- CaGe3Se6 (No. 146): r2SCAN meta-GGA calculated band gap 0.37 eV
- Sb2O3 (No. 14): r2SCAN+rVV10 formation energy -1.42 eV/atom [experiment: Sb4O6 (phase not stated): formation enthalpy -1441 kJ/mol (298.15 K)]
- RbGa2TiSbO8 (No. 84), face: (1 2 2): r2SCAN meta-GGA share of the equilibrium shape on {122} 28 %
- CsCl-type MgPd, neutral palladium-site vacancy (VPd): r2SCAN with the RPA's correction energy of a vacancy of Pd with the RPA's correction 1.66 eV
- BaBi2Ru8O24 (No. 11): r2SCAN+rVV10 largest atomic moment 1.33 μB, magnetisation 0.00 T
- Ti2NbN4 (P-3m1), (0001) surface: r2SCAN meta-GGA (remark: on (0001), O next to Ti, H to N and Ti) barrier to splitting adsorbed H2O in r2SCAN 0.20 eV, transition-state energy for splitting H2O in r2SCAN -0.02 eV
- Zr6Sn2C (No. 225): r2SCAN meta-GGA density 7.17 g/cm³, cohesive energy 5.90 eV/atom, states at Fermi level 0.344 per eV per atom
- PtAu2 (No. 164): r2SCAN+D4 volume 16.5 Å³/atom